| Formula | Symmetry | Case | Functional | Remark | Result |
|---|---|---|---|---|---|
| Rb2LiAgThO4 | Cm | - | SG4 | - | Θ_D (elastic) 241.7 K |
| orthorhombic In2RuFeSc2 | No. 38 | - | HSE06 | - | theoretical band gap 0.7 eV |
| tetragonal ZnLi2GeS4 | No. 121 | - | vdW-DF-cx | - | frequency of the lowest Γ-point optical mode (negative values denote imaginary frequencies) 94.15 cm⁻¹ |
| SrMgGe | Pnma | - | PBEsol | - | atomic volume 25 A^3/atom |
| tetragonal CoTa2 | No. 140 | (110) biaxial strain, ε = +1% | vdW-DF-cx | doubtful: the average over energy may be far from the value at the Fermi level itself, and can even change the other way | electronic DOS in a window of about ±0.2 eV centered on the Fermi energy 0.872 states/eV per atom |
| orthorhombic NiCo3V2 | No. 65 | - | PET-OMat-S (machine-learned potential) | - | formation energy -0.2 eV atom⁻¹ |
| Ta4C | I41/amd | - | HSE06 | - | frequency of the lowest Γ-point optical mode (negative values denote imaginary frequencies) 42.30 cm⁻¹ |
| BaPbLu4O8 | Amm2 | -1.5% biaxial strain in the (001) plane | HSE06 | - | theoretical band gap 4.0 eV |
| YIn3GaN5 | R3m | - | HSE06 | - | formation energy -0.3 eV atom⁻¹ |
| rhombohedral MgO | No. 160 | constrained to the ZnO lattice | PBEsol | - | frequency of the lowest Γ-point optical mode (negative values denote imaginary frequencies) 111.5 cm⁻¹ |
| orthorhombic InB3Sb2As2 | No. 38 | - | OFR2 | - | atomic volume 19 A^3/atom |
| trigonal ScAgS2 | No. 156 | - | SCAN | - | harmonic mean of the directional hole effective masses 0.483 m_0 |
| Pt3PdSi2 | Cm | - | PET-OMat-S (machine-learned potential) | doubtful; without LO-TO splitting | highest Γ-point phonon frequency 344 cm⁻¹ |
| CsAuS | Cmcm | - | r2SCAN+rVV10 | - | theoretical minimum direct energy gap 2.306 eV |
| cubic GaTi3C | No. 221 | - | SG4 | - | electronic DOS in a window of about ±0.2 eV centered on the Fermi energy 0.596 states/eV per atom; modulus of rigidity (Hill average) 107.4 GPa; VRH-averaged elastic modulus E 264.8 GPa; C11 357.4 GPa; C12 69.30 GPa; C44 88.06 GPa |
| cubic CoIrZrMg | No. 216 | - | LDA | - | electronic DOS in a window of about ±0.2 eV centered on the Fermi energy 0.367 states/eV per atom; mean magnitude of the group velocity on the Fermi surface 3.351 10⁵ m/s |